Crystal & Symmetry & System & Method & Calculated band gap [eV] \\
\hline
tetragonal Sn$_{4}$NiPd & No. 123 & (101) surface plane, 14.6 Å slab & HSE06 & 0.0 \\
monoclinic TaMoAs$_{3}$ & No. 12 & - & HSE06 & 0.0 \\
monoclinic ZnPt$_{2}$Si$_{2}$ & No. 12 & - & N12 & 0.0 \\
orthorhombic NaIO$_{3}$ & No. 62 & - & HSE06 & 5.2 \\
Mg3Zn3SeO5 & R32 & - & PBEsol & 0.8 \\
Hf3Zr2SSe9 & Cm & sheet, 2 layers & rVV10 & 0.5 \\
monoclinic SnTi$_{2}$ZrSe$_{8}$ & No. 12 & - & rVV10 & 0.0 \\
orthorhombic Al$_{3}$Au$_{3}$La & No. 59 & - & HSE12 & 0.0 \\